Computed values

According to r²SCAN+rVV10, tricarbonyl(trimethylenemethane)ruthenium adsorbed on a full inhibitor layer of hexafluoroacetylacetone (enol) (bound by Hhfac → C5HO2F6* + ½ H2; 2.8 per nm²), less one molecule per cell, on clean TiN (100) facet (1.78 nm² supercell) (remark: its electronic state is in doubt) has a shortest oxygen–titanium distance, from the molecule to the surface of 2.62 Å, a z-position of the precursor Ru relative to the top heavy atom of the undisturbed layer of 0.2 Å and a sum of the Bader net atomic charges over the adsorbed molecule of 0.03 e.